La on Zr's site next to Sc on Zr's site in monoclinic ZrO2 [P21/c] (charge -1, spin 1/2, about C1 symmetry, nucleus: O with 3 Zr at 2.05 to 2.15 Å, 4.91 Å from the atom with the most spin) was studied in r²SCAN on HSE06 geometries (remark: this charge is never the stable one), where its electric quadrupole interaction constant eQV_zz/h of O-17 equals -0.43 MHz and its spin-up minus spin-down electron count in the atom's Voronoi cell equals 0.019 electrons. Within r²SCAN on HSE06 geometries, a vanadium atom occupying a hafnium lattice site in monoclinic HfO₂ (charge +2, spin 1/2, about C1 symmetry, nucleus: O with 1 V at 1.87 Å and 3 Hf at 2.29 to 2.78 Å, 2.44 Å from the atom with the most spin) (remark: a lower, rearranged state exists) is found to have an electric quadrupole interaction constant eQV_zz/h of O-17 of 2.05 MHz and a spin-up minus spin-down electron count in the atom's Voronoi cell of 0.107 electrons. Ge on Al's site next to Ge on Al's site in α-Al2O3 [R-3c] (charge -1, spin 1/2, about C1 symmetry, nucleus: O with 3 Al at 1.81 to 1.97 Å and 1 Ge at 1.97 Å, 1.97 Å from the atom with the most spin) was studied in r²SCAN on HSE06 geometries (remark: this charge is never the stable one), where its electric quadrupole interaction constant eQV_zz/h of O-17 equals 2.33 MHz and its spin-up minus spin-down electron count in the atom's Voronoi cell equals 0.109 electrons. A lanthanum atom occupying a zirconium lattice site neighboring a fluorine atom occupying an oxygen lattice site in zircon (ZrSiO₄) (charge -1, spin 1/2, about Cs symmetry, nucleus: O with 1 Si at 1.61 Å and 2 Zr at 2.18 to 2.21 Å, 2.21 Å from the atom with the most spin, mean of 2 alike) was studied in r²SCAN on HSE06 geometries (remark: this charge is never the stable one), where its electric quadrupole interaction constant eQV_zz/h of O-17 equals -2.52 MHz and its spin-up minus spin-down electron count in the atom's Voronoi cell equals 0.036 electrons. Within r²SCAN on HSE06 geometries, an yttrium atom occupying a germanium lattice site in rutile GeO₂ (charge +1, spin 1, about C2v symmetry, nucleus: O with 3 Ge at 1.88 to 1.92 Å, 2.59 Å from the atom with the most spin, mean of 4 alike) is found to have an electric quadrupole interaction constant eQV_zz/h of O-17 of 6.96 MHz and a spin-up minus spin-down electron count in the atom's Voronoi cell of 0.059 electrons. Within r²SCAN on HSE06 geometries, a magnesium atom occupying a gallium lattice site neighboring a beryllium atom occupying a gallium lattice site in beta-Ga₂O₃ (charge -1, spin 1/2, on the Ga site with 4 O at a mean 1.84 Å and the Ga site with 6 O at a mean 2.00 Å, about C1 symmetry, nucleus: O with 1 Be at 1.66 Å and 2 Ga at 1.93 Å, 2.63 Å from the atom with the most spin) is found to have an electric quadrupole interaction constant eQV_zz/h of O-17 of 4.27 MHz and a spin-up minus spin-down electron count in the atom's Voronoi cell of 0.066 electrons. F on O's site next to F on O's site in MgO [Fm-3m] (charge +1, spin 1/2, about D2h symmetry, nucleus: O with 6 Mg at 2.09 to 2.12 Å, 3.64 Å from the atom with the most spin, mean of 8 alike) was studied in r²SCAN on HSE06 geometries (remark: this charge is never the stable one; the sign means little, as η is near 1), where its electric quadrupole interaction constant eQV_zz/h of O-17 equals -0.18 MHz. An oxygen vacancy defect neighboring a fluorine atom occupying an oxygen lattice site in cubic Y₂O₃ [Ia-3, no. 206] (charge 0, spin 1/2, about C1 symmetry, nucleus: O with 4 Y at 2.21 to 2.29 Å, 4.4 Å from the atom with the most spin) was studied in HSE06 (remark: the sign means little, as η is near 1), where its electric quadrupole interaction constant eQV_zz/h of O-17 equals 1.08 MHz and its asymmetry parameter η equals 0.93. Within r²SCAN on HSE06 geometries, N on O's site next to N on O's site in HfSiO4 [I41/amd] (charge +1, spin 1/2, about C1 symmetry, nucleus: O with 1 Si at 1.61 Å and 2 Hf at 2.13 to 2.30 Å, 2.83 Å from the atom with the most spin) (remark: a lower, rearranged state exists; the sign means little, as η is near 1) is found to have an electric quadrupole interaction constant eQV_zz/h of O-17 of -2.65 MHz. A zirconium atom occupying a silicon lattice site neighboring a sulfur atom occupying an oxygen lattice site in α-quartz SiO₂ [P3₂21, no. 154] (charge +3, spin 1/2, about C1 symmetry, nucleus: O with 2 Si at 1.59 to 1.64 Å, 3.01 Å from the atom with the most spin) was studied in r²SCAN on HSE06 geometries, where its electric quadrupole interaction constant eQV_zz/h of O-17 equals -5.63 MHz and its spin-up minus spin-down electron count in the atom's Voronoi cell equals 0.013 electrons. Interstitial oxygen neighboring interstitial oxygen in A-La₂O₃ (charge -1, spin 1/2, about C1 symmetry, nucleus: O with 6 O at 2.41 to 2.65 Å and 6 La at 2.53 to 2.72 Å, part of the defect and with the most spin) was studied in r²SCAN on HSE06 geometries (remark: this charge is never the stable one), where its electric quadrupole interaction constant eQV_zz/h of O-17 equals -12.4 MHz and its spin-up minus spin-down electron count in the atom's Voronoi cell equals 0.698 electrons. A platinum atom occupying a hafnium lattice site in ordered Hf₀.₅Zr₀.₅O₂ [Pc, no. 7] (polar orthorhombic phase, Hf and Zr in alternate (001) planes, charge +1, spin 1/2, about C1 symmetry, nucleus: O with 1 Pt at 2.03 Å, 2 Zr at 2.13 to 2.28 Å and 1 Hf at 2.47 Å, 3.16 Å from the atom with the most spin) was studied in r²SCAN on HSE06 geometries, where its electric quadrupole interaction constant eQV_zz/h of O-17 equals -6.38 MHz and its spin-up minus spin-down electron count in the atom's Voronoi cell equals 0.055 electrons.